First-principles data

Crystal  System  Theory  Remark  Result
CH3O* dissociation to HCHO* and H* on C54-phase TiSi2(131) with mixed Si/Ti termination (indexed with a < b < c)  -  harmonic transition-state theory on optB88-vdW//rev-vdW-DF2  the same calculation in rev-vdW-DF2 missed its lab check on barriers; the surface itself rearranges; the barrier may be too low, as DFT didn't follow the whole path  log10 k_f(200 °C) in s⁻¹ -1.9; log10 k_f(300 °C) in s⁻¹ 0.4; log10 k_f(400 °C) in s⁻¹ 2.0; common logarithm of the rate constant of the back reaction in s⁻¹ per site, at 300 °C and unit coverages 5.2
CH3OH(a) → CH3O(a) + H(a) on the Si-terminated (111) face of CoSi2  -  harmonic transition-state theory on optB88-vdW//rev-vdW-DF2  the same calculation in rev-vdW-DF2 missed its lab check on barriers  log10 k_f(200 °C) in s⁻¹ 10.6; log10 k_f(300 °C) in s⁻¹ 10.9; log10 k_f(400 °C) in s⁻¹ 11.1; common logarithm of the rate constant of the back reaction in s⁻¹ per site, at 300 °C and unit coverages 3.9; reactive sticking coefficient at 300 °C (log10) -0.8
HCOO* dissociation to HCO* + O* at the (111) surface of copper  -  harmonic transition-state theory on optB88-vdW//rev-vdW-DF2  the same calculation in rev-vdW-DF2 missed its lab check on barriers  log10 k_f(200 °C) in s⁻¹ -8.2; log10 k_f(300 °C) in s⁻¹ -4.6; log10 k_f(400 °C) in s⁻¹ -2.1; common logarithm of the rate constant of the back reaction in s⁻¹ per site, at 300 °C and unit coverages 10.6
CNH* dissociation to CN* + H* at the (111) surface of rhodium  -  harmonic transition-state theory on r2SCAN+rVV10//rev-vdW-DF2  the same calculation in rev-vdW-DF2 missed its lab check on barriers; the slab's lower magnetic state isn't used  log10 k_f(200 °C) in s⁻¹ 3.9; log10 k_f(300 °C) in s⁻¹ 5.6; log10 k_f(400 °C) in s⁻¹ 6.7; common logarithm of the rate constant of the back reaction in s⁻¹ per site, at 300 °C and unit coverages 5.4
CHCHCHCCHO* + O* → CCHCHCCHO* + OH* step on the (111) surface of Ir  -  harmonic transition-state theory on RPBE//rev-vdW-DF2  -  common logarithm of the rate constant of the forward reaction in s⁻¹ per site, at 200 °C and unit coverages -1.0; common logarithm of the rate constant of the forward reaction in s⁻¹ per site, at 300 °C and unit coverages 1.5; common logarithm of the rate constant of the forward reaction in s⁻¹ per site, at 400 °C and unit coverages 3.3; common logarithm of the rate constant of the back reaction in s⁻¹ per site, at 300 °C and unit coverages 3.3
amidinate transfer from Al(Me-amd)Cl* to the Al/Ir-terminated IrAl(110) surface to give AlCl* and Me-amd*  Me-amd: N,N'-dimethylacetamidinate  harmonic transition-state theory on rev-vdW-DF2  this method missed its lab check on barriers  log10 k_f(200 °C) in s⁻¹ 9.7; log10 k_f(300 °C) in s⁻¹ 10.2; log10 k_f(400 °C) in s⁻¹ 10.6; common logarithm of the rate constant of the back reaction in s⁻¹ per site, at 300 °C and unit coverages 10.8
the reaction Cu(acac)2* → Cu(CH3C(O)CHC(CH2)O)(acac)* + H* on Al-terminated θ-CuAl2(001) precovered with 1.1 acac per nm²  1.83 nm² cell, acac: acetylacetonate  harmonic transition-state theory on optB88-vdW//rev-vdW-DF2  the same calculation in rev-vdW-DF2 missed its lab check on clean surfaces' barriers; it may split as it lands; may be too fast, as any rise to the separated fragments isn't counted  log10 k_f(200 °C) in s⁻¹ 4.3; log10 k_f(300 °C) in s⁻¹ 5.7; log10 k_f(400 °C) in s⁻¹ 6.6
reaction AlH(Me-amd)* → Al(Me-amd)* + H* on Ru(0001)  Me-amd: N,N'-dimethylacetamidinate  harmonic transition-state theory on r2SCAN+rVV10//rev-vdW-DF2  the same calculation in rev-vdW-DF2 missed its lab check on barriers  log10 k_f(200 °C) in s⁻¹ 11.9; log10 k_f(300 °C) in s⁻¹ 11.5; log10 k_f(400 °C) in s⁻¹ 11.2